First-principles data

MoW4 (R-3m, no. 166), +2% isotropic strain within the (0001) plane by EAM (force field) -> lowest optical-branch frequency at the BZ center (negative for an imaginary mode) 145.3 cm^-1
AsGaInN (R3m, no. 160) by PET-OMat-S (machine-learned potential) -> lowest optical-branch frequency at the BZ center (negative for an imaginary mode) 31.41 cm^-1
Fe2Ni3Pt3 (Pmmm, no. 47) by EAM (force field) -> lowest optical-branch frequency at the BZ center (negative for an imaginary mode) 90.63 cm^-1
rock-salt SeY, -1% isotropic strain within the (001) plane by DFT (PBEsol) -> lowest optical-branch frequency at the BZ center (negative for an imaginary mode) 209.8 cm^-1